monoclinic ZrO2 (P21/c), Pt on Zr's site, net spin 2 μB at charge +2 and 1 μB at charge +1
functional: HISS
remark: the same atoms are lower as another defect; such values missed their lab check
relaxation energy (charge +2, from the geometry of charge +1): 0.87 eV
Huang Rhys factor (charge +2, from the geometry of charge +1): 17
effective phonon energy (charge +2, along the +2/+1 configuration coordinate): 44 meV
relaxation energy (charge +1, from the geometry of charge +2): 0.94 eV
Huang Rhys factor (charge +1, from the geometry of charge +2): 19
effective phonon energy (charge +1, along the +2/+1 configuration coordinate): 42 meV

zircon-type hafnium(IV) silicate, zinc-for-hafnium substitution, total spin moment of 1 μB in the +1 charge state and 0 μB in the 0 charge state
functional: DD-r2SCAN
remark: the same atoms are lower as another defect; from an extrapolated curve; such values missed their lab check
relaxation energy (charge +1, from the geometry of charge 0): 1.41 eV
Huang Rhys factor (charge +1, from the geometry of charge 0): 42

α-quartz SiO2 (P3221), Ge on Si's site next to a vacancy of O, net spin 0 μB at charge 0 and 1 μB at charge -1
functional: DD-r2SCAN
remark: the same atoms are lower as another defect; such values missed their lab check
relaxation energy (charge 0, from the geometry of charge -1): 2.14 eV
Huang Rhys factor (charge 0, from the geometry of charge -1): 88
effective phonon energy (charge 0, along the 0/-1 configuration coordinate): 21 meV
effective phonon energy (charge -1, along the 0/-1 configuration coordinate): 23 meV
emission width at 0 K (hole capture at charge -1): 0.64 eV

wurtzite aluminium nitride (P63mc), calcium-for-aluminum substitution paired with the hydrogen interstitial, μ_tot(q = 0) = 0 μB, μ_tot(q = -1) = 1 μB, q = -1 in a metastable atomic configuration
functional: HISS
remark: one charge is never the lowest (negative U); such values missed their lab check
relaxation energy (charge 0, from the geometry of charge -1): 3.87 eV

beta-trisilicon tetranitride, carbon-for-silicon substitution paired with a carbon-for-silicon substitution, μ_tot(q = -2) = 0 μB, μ_tot(q = -3) = 1 μB, q = -2 in a metastable atomic configuration
functional: HSE06
remark: it has rearranged away from the named sites; one charge is never the lowest (negative U); such values missed their lab check
relaxation energy (charge -2, from the geometry of charge -3): 1.45 eV
relaxation energy (charge -3, from the geometry of charge -2): 2.24 eV

monoclinic hafnium(IV) oxide, indium-for-hafnium substitution paired with the hydrogen interstitial, μ_tot(q = -1) = 1 μB, μ_tot(q = -2) = 0 μB, q = -2 in a metastable atomic configuration
functional: r²SCAN
remark: one charge is never the lowest (negative U); the pair isn't bound at some charges; one charge would lose its carrier to a band; such values missed their lab check
relaxation energy (charge -1, from the geometry of charge -2): 0.58 eV
Huang Rhys factor (charge -1, from the geometry of charge -2): 15
effective phonon energy (charge -1, along the -1/-2 configuration coordinate): 25 meV
effective phonon energy (charge -2, along the -1/-2 configuration coordinate): 21 meV

bixbyite scandium sesquioxide, nitrogen-for-oxygen substitution, total spin moment of 0 μB in the +1 charge state and 1 μB in the 0 charge state
functional: HISS
remark: a lower electronic state was found; such values missed their lab check
relaxation energy (charge +1, from the geometry of charge 0): 2.55 eV
relaxation energy (charge 0, from the geometry of charge +1): 4.32 eV

cubic yttrium sesquioxide, nickel-for-yttrium substitution, Y site, CN = 6 (O), d_avg = 2.28 Å, M = 2 μB (q = -1), 1 μB (q = -2), metastable at q = -2
functional: DD-r2SCAN
remark: from an extrapolated curve; such values missed their lab check
relaxation energy (charge -2, from the geometry of charge -1): 1.84 eV

zinc blende gallium monoarsenide (F-43m), beryllium-for-gallium substitution paired with the arsenic vacancy, total spin moment of 0 μB in the +2 charge state and 1 μB in the +1 charge state
functional: HISS
remark: one charge is never the lowest (negative U); such values missed their lab check
relaxation energy (charge +2, from the geometry of charge +1): 0.48 eV
Huang Rhys factor (charge +2, from the geometry of charge +1): 35
effective phonon energy (charge +2, along the +2/+1 configuration coordinate): 13 meV
relaxation energy (charge +1, from the geometry of charge +2): 0.34 eV
Huang Rhys factor (charge +1, from the geometry of charge +2): 27
effective phonon energy (charge +1, along the +2/+1 configuration coordinate): 12 meV

HfZrO4 (Pc), Ta on Hf's site, net spin 1 μB at charge -2 and 0 μB at charge -3
functional: HSE06
remark: one charge is never the lowest (negative U); such values missed their lab check
relaxation energy (charge -2, from the geometry of charge -3): 1.13 eV
Huang Rhys factor (charge -2, from the geometry of charge -3): 41
effective phonon energy (charge -2, along the -2/-3 configuration coordinate): 23 meV
relaxation energy (charge -3, from the geometry of charge -2): 1.12 eV
Huang Rhys factor (charge -3, from the geometry of charge -2): 54
effective phonon energy (charge -3, along the -2/-3 configuration coordinate): 17 meV

InGaZnO4 (P2/m), W on In's site next to a vacancy of Ga, with its cations ordered, on the In site with 6 O neighbours at a mean 2.19 Å, net spin 0 μB at charge 0 and 1 μB at charge -1, in a metastable form at charge 0
functional: DD-r2SCAN
remark: the same atoms are lower as another defect; such values missed their lab check
relaxation energy (charge 0, from the geometry of charge -1): 1.17 eV
Huang Rhys factor (charge 0, from the geometry of charge -1): 44
effective phonon energy (charge 0, along the 0/-1 configuration coordinate): 22 meV
relaxation energy (charge -1, from the geometry of charge 0): 1.22 eV
Huang Rhys factor (charge -1, from the geometry of charge 0): 47
effective phonon energy (charge -1, along the 0/-1 configuration coordinate): 22 meV

h-boron nitride (P63/mmc), silicon-for-boron substitution, total spin moment of 0 μB in the +1 charge state and 1 μB in the 0 charge state
functional: HISS
remark: from an extrapolated curve; such values missed their lab check
relaxation energy (charge 0, from the geometry of charge +1): 2.63 eV

4H-SiC (P63mc), Y on Si's site, on the quasi-cubic site of Si, net spin 1 μB at charge 0 and 0 μB at charge -1
functional: r²SCAN
remark: such values missed their lab check
relaxation energy (charge 0, from the geometry of charge -1): 0.26 eV
Huang Rhys factor (charge 0, from the geometry of charge -1): 6.4
effective phonon energy (charge 0, along the 0/-1 configuration coordinate): 31 meV
relaxation energy (charge -1, from the geometry of charge 0): 0.40 eV
Huang Rhys factor (charge -1, from the geometry of charge 0): 9.9
effective phonon energy (charge -1, along the 0/-1 configuration coordinate): 34 meV

wurtzite GaN (P63mc), Si on Ga's site next to a vacancy of Ga, net spin 1 μB at charge +1 and 2 μB at charge 0
functional: r²SCAN
remark: the spin is unsure; may be a broken-symmetry spin state; such values missed their lab check
relaxation energy (charge +1, from the geometry of charge 0): 0.36 eV
Huang Rhys factor (charge +1, from the geometry of charge 0): 8.3
effective phonon energy (charge +1, along the +1/0 configuration coordinate): 32 meV
relaxation energy (charge 0, from the geometry of charge +1): 0.33 eV
Huang Rhys factor (charge 0, from the geometry of charge +1): 7.9
effective phonon energy (charge 0, along the +1/0 configuration coordinate): 30 meV

zinc blende indium monophosphide, manganese-for-indium substitution, total spin moment of 4 μB in the 0 charge state and 5 μB in the -1 charge state
functional: HISS
remark: from an extrapolated curve; such values missed their lab check
relaxation energy (charge 0, from the geometry of charge -1): 0.06 eV
Huang Rhys factor (charge 0, from the geometry of charge -1): 3.1

monoclinic gallium sesquioxide, selenium-for-oxygen substitution, O site, CN = 3 (Ga), d_avg = 1.91 Å, M = 0 μB (q = +4), 1 μB (q = +3), metastable at q = +4
functional: DD-r2SCAN
remark: it has rearranged away from the named sites; a lower electronic state was found; one charge is never the lowest (negative U); an unsure charge correction; such values missed their lab check
relaxation energy (charge +4, from the geometry of charge +3): 2.60 eV
Huang Rhys factor (charge +4, from the geometry of charge +3): 51
effective phonon energy (charge +4, along the +4/+3 configuration coordinate): 49 meV
relaxation energy (charge +3, from the geometry of charge +4): 2.21 eV
Huang Rhys factor (charge +3, from the geometry of charge +4): 82
effective phonon energy (charge +3, along the +4/+3 configuration coordinate): 24 meV

rutile tin(IV) oxide, cobalt-for-tin substitution, μ_tot(q = 0) = 1 μB, μ_tot(q = -1) = 2 μB, q = -1 in a metastable atomic configuration
functional: r²SCAN
remark: a lower electronic state was found; such values missed their lab check
relaxation energy (charge 0, from the geometry of charge -1): 0.78 eV
Huang Rhys factor (charge 0, from the geometry of charge -1): 14
effective phonon energy (charge 0, along the 0/-1 configuration coordinate): 48 meV
relaxation energy (charge -1, from the geometry of charge 0): 0.83 eV
Huang Rhys factor (charge -1, from the geometry of charge 0): 15
effective phonon energy (charge -1, along the 0/-1 configuration coordinate): 48 meV

rutile TiO2 (P42/mnm), Au on Ti's site, net spin 0 μB at charge -1 and 1 μB at charge -2
functional: r²SCAN
remark: depends on the cell's size; a lower state was found; such values missed their lab check
relaxation energy (charge -1, from the geometry of charge -2): 0.87 eV
Huang Rhys factor (charge -1, from the geometry of charge -2): 14
effective phonon energy (charge -1, along the -1/-2 configuration coordinate): 52 meV
relaxation energy (charge -2, from the geometry of charge -1): 0.73 eV
Huang Rhys factor (charge -2, from the geometry of charge -1): 13
effective phonon energy (charge -2, along the -1/-2 configuration coordinate): 45 meV

diamond-cubic germanium (Fd-3m), substitutional arsenic atom paired with a germanium vacancy, total spin moment of 1 μB in the 0 charge state and 0 μB in the -1 charge state
functional: HSE06
remark: the spin is unsure; depends on the cell's size; such values missed their lab check
relaxation energy (charge 0, from the geometry of charge -1): 0.08 eV
Huang Rhys factor (charge 0, from the geometry of charge -1): 7.3
effective phonon energy (charge 0, along the 0/-1 configuration coordinate): 11 meV
relaxation energy (charge -1, from the geometry of charge 0): 0.13 eV
Huang Rhys factor (charge -1, from the geometry of charge 0): 9.9
effective phonon energy (charge -1, along the 0/-1 configuration coordinate): 13 meV

bixbyite In2O3 (Ia-3), interstitial H next to interstitial O, net spin 0 μB at charge +1 and 1 μB at charge 0, in a metastable form at charge +1
functional: HSE06
remark: a lower electronic state was found; one charge is never the lowest (negative U); from an extrapolated curve; such values missed their lab check
relaxation energy (charge 0, from the geometry of charge +1): 3.92 eV

antiferrodistortive strontium titanium trioxide, cobalt-for-titanium substitution, μ_tot(q = 0) = 1 μB, μ_tot(q = -1) = 2 μB, q = -1 in a metastable atomic configuration
functional: DD-r2SCAN
remark: the spin is unsure; a lower electronic state was found; depends on the cell's size; may include a distortion of the host itself; such values missed their lab check
relaxation energy (charge 0, from the geometry of charge -1): 1.08 eV
Huang Rhys factor (charge 0, from the geometry of charge -1): 32
effective phonon energy (charge 0, along the 0/-1 configuration coordinate): 27 meV
relaxation energy (charge -1, from the geometry of charge 0): 1.23 eV
Huang Rhys factor (charge -1, from the geometry of charge 0): 32
effective phonon energy (charge -1, along the 0/-1 configuration coordinate): 32 meV

gallium(III) antimonide-I, antimony vacancy, total spin moment of 1 μB in the 0 charge state and 0 μB in the -1 charge state
functional: DD-r2SCAN
remark: one charge is never the lowest (negative U); the same atoms are lower as another defect; from an extrapolated curve; such values missed their lab check
relaxation energy (charge 0, from the geometry of charge -1): 0.43 eV

A-type lanthanum sesquioxide, copper-for-lanthanum substitution, total spin moment of 0 μB in the 0 charge state and 1 μB in the -1 charge state
functional: DD-r2SCAN
remark: it has rearranged away from the named sites; such values missed their lab check
relaxation energy (charge 0, from the geometry of charge -1): 1.27 eV
Huang Rhys factor (charge 0, from the geometry of charge -1): 28
effective phonon energy (charge 0, along the 0/-1 configuration coordinate): 41 meV
relaxation energy (charge -1, from the geometry of charge 0): 1.32 eV
Huang Rhys factor (charge -1, from the geometry of charge 0): 34
effective phonon energy (charge -1, along the 0/-1 configuration coordinate): 35 meV

wurtzite zinc monoxide (P63mc), platinum-for-zinc substitution, μ_tot(q = 0) = 0 μB, μ_tot(q = -1) = 1 μB, q = 0 in a metastable atomic configuration
functional: HSE06
remark: such values missed their lab check
relaxation energy (charge 0, from the geometry of charge -1): 0.81 eV
Huang Rhys factor (charge 0, from the geometry of charge -1): 30
effective phonon energy (charge 0, along the 0/-1 configuration coordinate): 23 meV
effective phonon energy (charge -1, along the 0/-1 configuration coordinate): 23 meV
emission width at 0 K (hole capture at charge -1): 0.37 eV

corundum (aluminum(III) oxide), zirconium-for-aluminum substitution, total spin moment of 0 μB in the +1 charge state and 1 μB in the 0 charge state
functional: r²SCAN
remark: such values missed their lab check
relaxation energy (charge +1, from the geometry of charge 0): 1.14 eV
Huang Rhys factor (charge +1, from the geometry of charge 0): 14
effective phonon energy (charge +1, along the +1/0 configuration coordinate): 71 meV
relaxation energy (charge 0, from the geometry of charge +1): 1.11 eV
Huang Rhys factor (charge 0, from the geometry of charge +1): 14
effective phonon energy (charge 0, along the +1/0 configuration coordinate): 70 meV

quartz-type germanium(IV) oxide, germanium vacancy, total spin moment of 1 μB in the -3 charge state and 0 μB in the -4 charge state
functional: HSE06
remark: one charge is never the lowest (negative U); an unsure charge correction; such values missed their lab check
relaxation energy (charge -4, from the geometry of charge -3): 1.48 eV